Calculated properties

- SiGeN2O (Cc): PBE ΔEf -1.1 eV per atom